Simulation summary

CuNi4Pt5 (P4/mmm); PBEsol; DOS within ~0.2 eV of EF 1.419 states/eV per atom; spin polarization P close to the Fermi level -35.59 %; largest local magnetic moment (spin contribution) 0.624 μ_B; MAE per atom (> 0 for easy axis) 0.355 meV/atom; magneto-crystalline anisotropy energy (MAE) per volume (positive values favour an easy axis) 4.403 MJ/m³; orbital magnetic moment μL of the most magnetic species 0.015 μ_B
AlCo3Mo2 (Cmmm); SOGGA; DOS within ~0.2 eV of EF 0.803 states/eV per atom
Au7Pt2 (P-31m); HSE06; DOS within ~0.2 eV of EF 0.310 states/eV per atom
NiZrAs (Cmcm), (001) biaxial strain, ε = +1.6%; r²SCAN+D3(BJ); DOS within ~0.2 eV of EF 0.790 states/eV per atom; strain energy per atom 5.083 meV/atom; avg. in-plane stress (+ = tension) 2.979 GPa